r2SCAN+rVV10 run on ordered Sn₀.₂Si₀.₈C (P3m1), neutral Sn vacancy (V_Sn), 40-atom supercell, referenced to the pure elements (remark: doubtful: it includes the strain energy of another functional's geometry) finished: E_form = 4.08 eV
MACE-MPA-0+D3(BJ) (machine-learned potential) run on monoclinic LaTaO4 (P21/c), neutral O vacancy (site 1 of 4), 24-atom cell, from the pure elements finished: E_form = 6.56 eV
SevenNet-l3i5+D3(BJ) (machine-learned potential) run on ordered Ta₁.₅Nb₀.₅O₅ (Pm), neutral O vacancy (V_O) (site 8 of 10), 28-atom supercell, referenced to the pure elements finished: E_form = 5.88 eV
PET-OMat-S (machine-learned potential) run on Pd₂Al₃ (C2/m), neutral Al vacancy (V_Al) (11-fold site), Al-rich chemical potentials, 30 atoms per supercell, biaxial ε∥ = -1.5% in (112̄0) finished: E_form = 2.13 eV